DFT results

| compound | symmetry | system | functional | remark | result |
|---|---|---|---|---|---|
| TiSi | Pnma | P migration by the interstitial mechanism, in the fastest direction, along [010], under 1 bar each of PH3 and H2, as if the solution stayed dilute and no compound formed | r²SCAN+rVV10 + harmonic transition-state theory on rescaled r²SCAN geometries and vibrations | not checked against measurements | log10 of the permeability in atoms/(m s) (100 °C) -35.5; log10 of the permeability in atoms/(m s) (400 °C) -9.6; log10 of the permeability in atoms/(m s) (800 °C) 2.5 |
| Ru(0001) surface with a monolayer of hydrogen adsorbed at fcc hollow sites | - | P atom (bonded to 3 Cl, and to Ru of the surface) of intact adsorbed PCl3, coverage 0.99 per nm² | PBEsol ΔSCF on r²SCAN+rVV10 geometries | not checked against measurements | core-level P 2p3/2 binding-energy shift (relative to P bonded to 3 Cl in gaseous PCl3, after adding the adsorbate-free surface's work function) -2.45 eV |